At the r2SCAN level, Ni3Ir7 [C2/m] shows a number of 3d electrons per nickel atom in filled states of 8.7, a barycentre of the filled part of the Ni 3d band referenced to the Fermi energy of -2.36 eV, a number of 5d electrons per iridium atom in filled states of 7.9 and a barycentre of the filled part of the Ir 5d band referenced to the Fermi energy of -3.73 eV.
At the r2SCAN level, Y4Mg3Rh2 [P2/m] shows a number of 4d electrons per yttrium atom in filled states of 2.2, a barycentre of the filled part of the Y 4d band referenced to the Fermi energy of -1.69 eV, a number of 4d electrons per rhodium atom in filled states of 8.5 and a barycentre of the filled part of the Rh 4d band referenced to the Fermi energy of -2.51 eV.
According to r2SCAN, Y(BH4)3 [Fm-3c] has a number of 4d electrons per yttrium atom in filled states of 1.5, a barycentre of the filled part of the Y 4d band referenced to the valence band edge E_v of -2.18 eV, a number of 2p electrons per boron atom in filled states of 2.7, a barycentre of the filled part of the B 2p band referenced to the valence band edge E_v of -1.28 eV, a number of 1s electrons per hydrogen atom in filled states of 0.9 and a barycentre of the filled part of the H 1s band referenced to the valence band edge E_v of -2.39 eV.
According to r2SCAN, Hf6RuZn5 [Cmmm] has a number of 5d electrons per hafnium atom in filled states of 3.4, a barycentre of the filled part of the Hf 5d band referenced to the Fermi energy of -2.31 eV, a number of 4d electrons per ruthenium atom in filled states of 7.3, a barycentre of the filled part of the Ru 4d band referenced to the Fermi energy of -3.00 eV, a number of 3d electrons per zinc atom in filled states of 9.9 and a barycentre of the filled part of the Zn 3d band referenced to the Fermi energy of -7.63 eV.
At the r2SCAN level, ThRu2Ge2 [I4/mmm] shows a number of 6d electrons per thorium atom in filled states of 2.6, a barycentre of the filled part of the Th 6d band referenced to the Fermi energy of -2.83 eV, a number of 5f electrons per thorium atom in filled states of 0.5, a barycentre of the filled part of the Th 5f band referenced to the Fermi energy of -1.93 eV, a number of 4d electrons per ruthenium atom in filled states of 7.4 and a barycentre of the filled part of the Ru 4d band referenced to the Fermi energy of -2.43 eV.
According to r2SCAN+rVV10, In7Te10 [R32] has a number of 5s electrons per indium atom in filled states of 1.1, a barycentre of the filled part of the In 5s band referenced to the valence band edge E_v of -5.86 eV, a number of 5p electrons per indium atom in filled states of 1.7, a number of 5s electrons per tellurium atom in filled states of 1.7, a barycentre of the filled part of the Te 5s band referenced to the valence band edge E_v of -10.74 eV and a number of 5p electrons per tellurium atom in filled states of 4.3.
At the r2SCAN level, La7Co2In2 [Cmmm] shows a number of 5s electrons per indium atom in filled states of 1.2, a barycentre of the filled part of the In 5s band referenced to the Fermi energy of -5.38 eV, a number of 5p electrons per indium atom in filled states of 2.2 and a barycentre of the filled part of the In 5p band referenced to the Fermi energy of -1.37 eV.
According to r2SCAN+U, RbK2PuF6 [P21/c] has a number of 5f electrons per plutonium atom in filled states of 5.2, a barycentre of the filled part of the Pu 5f band referenced to the valence band edge E_v of -0.50 eV, a number of 2p electrons per fluorine atom in filled states of 5.6 and a barycentre of the filled part of the F 2p band referenced to the valence band edge E_v of -5.12 eV.
According to r2SCAN, La2Ni6AlSi [C2/m] has a number of 5d electrons per lanthanum atom in filled states of 2.2, a barycentre of the filled part of the La 5d band referenced to the Fermi energy of -2.64 eV, a number of 4f electrons per lanthanum atom in filled states of 0.2, a barycentre of the filled part of the La 4f band referenced to the Fermi energy of -1.81 eV, a number of 3d electrons per nickel atom in filled states of 8.9 and a barycentre of the filled part of the Ni 3d band referenced to the Fermi energy of -2.03 eV.
At the r2SCAN level, Ac(OH)S [P3m1] shows a number of 6d electrons per actinium atom in filled states of 1.4, a barycentre of the filled part of the Ac 6d band referenced to the valence band edge E_v of -2.99 eV, a number of 5f electrons per actinium atom in filled states of 0.4, a barycentre of the filled part of the Ac 5f band referenced to the valence band edge E_v of -2.80 eV, a number of 2p electrons per oxygen atom in filled states of 4.7 and a barycentre of the filled part of the O 2p band referenced to the valence band edge E_v of -4.00 eV.
According to r2SCAN, Ti3Pt4Al [Pmma] has a number of 3d electrons per titanium atom in filled states of 2.8, a barycentre of the filled part of the Ti 3d band referenced to the Fermi energy of -2.43 eV, a number of 5d electrons per platinum atom in filled states of 8.9, a barycentre of the filled part of the Pt 5d band referenced to the Fermi energy of -4.35 eV, a number of 3p electrons per aluminum atom in filled states of 2.5 and a barycentre of the filled part of the Al 3p band referenced to the Fermi energy of -4.30 eV.
According to r2SCAN+rVV10, C20H10N4O4 [Cmce] has a number of 2p electrons per carbon atom in filled states of 2.5, a barycentre of the filled part of the C 2p band referenced to the valence band edge E_v of -5.38 eV, a number of 1s electrons per hydrogen atom in filled states of 0.7, a barycentre of the filled part of the H 1s band referenced to the valence band edge E_v of -5.88 eV, a number of 2p electrons per oxygen atom in filled states of 4.6 and a barycentre of the filled part of the O 2p band referenced to the valence band edge E_v of -4.04 eV.